First-principles data

BaPb3O4 (P-62c) by MACE-MPA-0 (machine-learned potential) → polycrystalline shear modulus in the Voigt-Reuss-Hill approximation 12.68 GPa, modulus of elasticity (Hill average) 32.02 GPa, elastic stiffness c11 29.77 GPa, elastic stiffness c12 15.73 GPa, elastic stiffness c13 10.65 GPa, elastic stiffness c33 82.76 GPa
KNa2P (R3m) by DFT-PBEsol → polycrystalline shear modulus in the Voigt-Reuss-Hill approximation 9.58 GPa, modulus of elasticity (Hill average) 23.86 GPa, elastic stiffness c11 46.14 GPa, elastic stiffness c12 15.76 GPa, elastic stiffness c13 2.62 GPa, elastic stiffness c33 21.41 GPa
ordered CaS0.5Se0.5 (I-42d) by PET-OMat-S (machine-learned potential) → polycrystalline shear modulus in the Voigt-Reuss-Hill approximation 5.01 GPa, modulus of elasticity (Hill average) 14.36 GPa, elastic stiffness c11 39.37 GPa, elastic stiffness c12 34.91 GPa, elastic stiffness c13 35.05 GPa, elastic stiffness c33 38.11 GPa
Ag8Ga (I4/mmm) by PET-OMat-S (machine-learned potential) → polycrystalline shear modulus in the Voigt-Reuss-Hill approximation 19.73 GPa, modulus of elasticity (Hill average) 54.92 GPa, elastic stiffness c11 123.8 GPa, elastic stiffness c12 53.51 GPa, elastic stiffness c13 76.21 GPa, elastic stiffness c33 100.3 GPa
zinc-blende Si0.5Ge0.5 (F-43m) by DFT-r2SCAN → polycrystalline shear modulus in the Voigt-Reuss-Hill approximation 64.30 GPa, modulus of elasticity (Hill average) 154.0 GPa, elastic stiffness c11 149.0 GPa, elastic stiffness c12 52.75 GPa, elastic stiffness c44 78.07 GPa
Al6N5P (R3) by PET-OMAD-S (machine-learned potential) → polycrystalline shear modulus in the Voigt-Reuss-Hill approximation 90.01 GPa, modulus of elasticity (Hill average) 228.2 GPa, elastic stiffness c11 301.7 GPa, elastic stiffness c12 117.5 GPa, elastic stiffness c13 86.63 GPa, elastic stiffness c33 292.1 GPa
In2Ni3As (R-3m) by PET-OMat-S (machine-learned potential) → polycrystalline shear modulus in the Voigt-Reuss-Hill approximation 18.40 GPa, modulus of elasticity (Hill average) 52.37 GPa, elastic stiffness c11 136.9 GPa, elastic stiffness c12 97.24 GPa, elastic stiffness c13 86.42 GPa, elastic stiffness c33 221.7 GPa
Hf2NbGa (Cmcm), on the lattice of Hf2NbAl by PET-OMat-S (machine-learned potential) → polycrystalline shear modulus in the Voigt-Reuss-Hill approximation 42.68 GPa, modulus of elasticity (Hill average) 114.0 GPa, Poisson's ratio ν_H in the Hill approximation 0.335, v_L (polycrystal) 3.947 km s⁻¹, S-wave velocity of the polycrystalline material 1.965 km s⁻¹, elastic-constant Debye temperature T_D 243.8 K
In5AlP3Sb3 (P3m1) by optPBE-vdW → polycrystalline shear modulus in the Voigt-Reuss-Hill approximation 22.86 GPa, modulus of elasticity (Hill average) 58.76 GPa, elastic stiffness c11 79.35 GPa, elastic stiffness c12 31.08 GPa, elastic stiffness c13 24.72 GPa, elastic stiffness c33 90.74 GPa
Rb2ZnPo2 (Ibam) by PET-MAD-S 1.6 (machine-learned potential) → polycrystalline shear modulus in the Voigt-Reuss-Hill approximation 8.09 GPa, modulus of elasticity (Hill average) 20.88 GPa, Poisson's ratio ν_H in the Hill approximation 0.290, v_L (polycrystal) 2.273 km s⁻¹, S-wave velocity of the polycrystalline material 1.236 km s⁻¹, elastic-constant Debye temperature T_D 119.0 K
Hf3RhFe2Al3 (P-62m) by MACE-MPA-0 (machine-learned potential) → polycrystalline shear modulus in the Voigt-Reuss-Hill approximation 54.15 GPa, modulus of elasticity (Hill average) 142.6 GPa, elastic stiffness c11 197.8 GPa, elastic stiffness c12 86.37 GPa, elastic stiffness c13 114.5 GPa, elastic stiffness c33 146.6 GPa
Ni7Si (Fm-3m) by SevenNet-l3i5 (machine-learned potential) → polycrystalline shear modulus in the Voigt-Reuss-Hill approximation 76.31 GPa, modulus of elasticity (Hill average) 200.9 GPa, elastic stiffness c11 242.3 GPa, elastic stiffness c12 152.8 GPa, elastic stiffness c44 109.1 GPa, Poisson's ratio ν_H in the Hill approximation 0.317
SrFe2O4 (Imma) by SevenNet-l3i5 (machine-learned potential) → polycrystalline shear modulus in the Voigt-Reuss-Hill approximation 47.61 GPa, modulus of elasticity (Hill average) 127.1 GPa, Poisson's ratio ν_H in the Hill approximation 0.335, v_L (polycrystal) 6.420 km s⁻¹, S-wave velocity of the polycrystalline material 3.200 km s⁻¹, elastic-constant Debye temperature T_D 449.7 K
Cu2Pb2PBi3 (C2) by PET-MAD-S 1.6 (machine-learned potential) → polycrystalline shear modulus in the Voigt-Reuss-Hill approximation 10.03 GPa, modulus of elasticity (Hill average) 28.08 GPa, Poisson's ratio ν_H in the Hill approximation 0.399, v_L (polycrystal) 2.676 km s⁻¹, S-wave velocity of the polycrystalline material 1.096 km s⁻¹, elastic-constant Debye temperature T_D 119.1 K
NiGe (P4/mmm), on the lattice of NiSi by CHGNet 0.3.0 (machine-learned potential) → polycrystalline shear modulus in the Voigt-Reuss-Hill approximation 39.45 GPa, modulus of elasticity (Hill average) 114.6 GPa, elastic stiffness c11 487.8 GPa, elastic stiffness c12 373.0 GPa, elastic stiffness c13 358.6 GPa, elastic stiffness c33 458.0 GPa
HfZrNbSe6 (P3m1) by PET-OMat-S (machine-learned potential) (remark: doubtful: it relaxed to a cell whose proportions differ from the given one's by over 8%) → polycrystalline shear modulus in the Voigt-Reuss-Hill approximation 15.08 GPa, modulus of elasticity (Hill average) 42.68 GPa, elastic stiffness c11 106.5 GPa, elastic stiffness c12 69.67 GPa, elastic stiffness c13 76.91 GPa, elastic stiffness c33 94.44 GPa
Cu5Co3Ni6 (Cm) by EAM (force field) → polycrystalline shear modulus in the Voigt-Reuss-Hill approximation 66.48 GPa, modulus of elasticity (Hill average) 172.3 GPa, Poisson's ratio ν_H in the Hill approximation 0.296, v_L (polycrystal) 5.095 km s⁻¹, S-wave velocity of the polycrystalline material 2.743 km s⁻¹, elastic-constant Debye temperature T_D 405.5 K
Mg2HgSe2Te (Cm) by PET-OMat-S (machine-learned potential) → polycrystalline shear modulus in the Voigt-Reuss-Hill approximation 13.93 GPa, modulus of elasticity (Hill average) 37.43 GPa, Poisson's ratio ν_H in the Hill approximation 0.343, v_L (polycrystal) 3.464 km s⁻¹, S-wave velocity of the polycrystalline material 1.692 km s⁻¹, elastic-constant Debye temperature T_D 181.3 K
Na2MnF6 (P-31m) by PET-OMat-S (machine-learned potential) → polycrystalline shear modulus in the Voigt-Reuss-Hill approximation 25.00 GPa, modulus of elasticity (Hill average) 63.14 GPa, Poisson's ratio ν_H in the Hill approximation 0.263, v_L (polycrystal) 5.066 km s⁻¹, S-wave velocity of the polycrystalline material 2.874 km s⁻¹, elastic-constant Debye temperature T_D 403.6 K
C18H19Cl2FeN6O3S2 (Cc) by rVV10 (remark: doubtful: the run may have ended in a false, metastable or unconverged electronic or spin state) → polycrystalline shear modulus in the Voigt-Reuss-Hill approximation 5.62 GPa, modulus of elasticity (Hill average) 15.02 GPa, largest on-site spin moment 3.638 μB
CoPt2In3 (P-3m1) by PET-OMat-S (machine-learned potential) (remark: doubtful: the cell is unstable against strain in DFT) → polycrystalline shear modulus in the Voigt-Reuss-Hill approximation 13.86 GPa, modulus of elasticity (Hill average) 39.93 GPa, elastic stiffness c11 160.8 GPa, elastic stiffness c12 102.8 GPa, elastic stiffness c13 85.74 GPa, elastic stiffness c33 141.0 GPa
ordered Al0.6Ga0.4P0.4As0.6 (Cm) by GFN1-xTB (tight binding) → polycrystalline shear modulus in the Voigt-Reuss-Hill approximation 33.06 GPa, modulus of elasticity (Hill average) 84.87 GPa, Poisson's ratio ν_H in the Hill approximation 0.283, Vickers hardness predicted by an empirical model 4.992 GPa, v_L (polycrystal) 5.366 km s⁻¹, S-wave velocity of the polycrystalline material 2.950 km s⁻¹
La6InGa2 (P-62m) by PET-OMat-S (machine-learned potential) → polycrystalline shear modulus in the Voigt-Reuss-Hill approximation 15.82 GPa, modulus of elasticity (Hill average) 41.82 GPa, elastic stiffness c11 59.16 GPa, elastic stiffness c12 32.38 GPa, elastic stiffness c13 27.63 GPa, elastic stiffness c33 58.18 GPa
MgAlAsSe (R3m) by PET-OMat-S (machine-learned potential) → polycrystalline shear modulus in the Voigt-Reuss-Hill approximation 25.31 GPa, modulus of elasticity (Hill average) 65.67 GPa, elastic stiffness c11 95.49 GPa, elastic stiffness c12 34.75 GPa, elastic stiffness c13 30.51 GPa, elastic stiffness c33 102.9 GPa
La2Rh2PdSi3 (Amm2) by PET-MAD-S 1.6 (machine-learned potential) → polycrystalline shear modulus in the Voigt-Reuss-Hill approximation 51.22 GPa, modulus of elasticity (Hill average) 132.7 GPa, Poisson's ratio ν_H in the Hill approximation 0.295, v_L (polycrystal) 4.899 km s⁻¹, S-wave velocity of the polycrystalline material 2.642 km s⁻¹, elastic-constant Debye temperature T_D 328.6 K
GaBiTe (Pnma) by PET-OMat-S (machine-learned potential) (remark: doubtful: it relaxed to a cell whose proportions differ from the given one's by over 8%) → polycrystalline shear modulus in the Voigt-Reuss-Hill approximation 12.48 GPa, modulus of elasticity (Hill average) 30.55 GPa, Poisson's ratio ν_H in the Hill approximation 0.224, v_L (polycrystal) 2.282 km s⁻¹, S-wave velocity of the polycrystalline material 1.361 km s⁻¹, elastic-constant Debye temperature T_D 139.3 K
BaIr2Ga5 (Immm) by PET-OMAD-S (machine-learned potential) → polycrystalline shear modulus in the Voigt-Reuss-Hill approximation 31.02 GPa, modulus of elasticity (Hill average) 78.23 GPa, Poisson's ratio ν_H in the Hill approximation 0.261, v_L (polycrystal) 3.244 km s⁻¹, S-wave velocity of the polycrystalline material 1.844 km s⁻¹, elastic-constant Debye temperature T_D 225.6 K
FeSbP (Pmn2_1), on the lattice of RuSbP by SevenNet-l3i5 (machine-learned potential) → polycrystalline shear modulus in the Voigt-Reuss-Hill approximation 42.73 GPa, modulus of elasticity (Hill average) 99.73 GPa, Poisson's ratio ν_H in the Hill approximation 0.167, v_L (polycrystal) 4.082 km s⁻¹, S-wave velocity of the polycrystalline material 2.581 km s⁻¹, elastic-constant Debye temperature T_D 322.6 K
ordered In0.8Al0.2P0.8As0.2 (I-4m2) by MACE-MPA-0 (machine-learned potential) → polycrystalline shear modulus in the Voigt-Reuss-Hill approximation 29.32 GPa, modulus of elasticity (Hill average) 77.15 GPa, elastic stiffness c11 118.8 GPa, elastic stiffness c12 32.43 GPa, elastic stiffness c13 58.03 GPa, elastic stiffness c33 93.11 GPa
CdLi5 (P-62m) by PET-MAD-S 1.6 (machine-learned potential) → polycrystalline shear modulus in the Voigt-Reuss-Hill approximation 10.86 GPa, modulus of elasticity (Hill average) 27.47 GPa, elastic stiffness c11 36.39 GPa, elastic stiffness c12 15.17 GPa, elastic stiffness c13 6.72 GPa, elastic stiffness c33 45.38 GPa
MnF3 (Pm-3m) by MACE-MPA-0 (machine-learned potential) → polycrystalline shear modulus in the Voigt-Reuss-Hill approximation 37.87 GPa, modulus of elasticity (Hill average) 97.49 GPa, elastic stiffness c11 167.7 GPa, elastic stiffness c12 30.66 GPa, elastic stiffness c44 24.90 GPa, Poisson's ratio ν_H in the Hill approximation 0.287
Pb5HgSeTe5 (P3m1) by GFN1-xTB (tight binding) → polycrystalline shear modulus in the Voigt-Reuss-Hill approximation 41.73 GPa, modulus of elasticity (Hill average) 108.4 GPa, elastic stiffness c11 140.7 GPa, elastic stiffness c12 45.30 GPa, elastic stiffness c13 80.45 GPa, elastic stiffness c33 119.0 GPa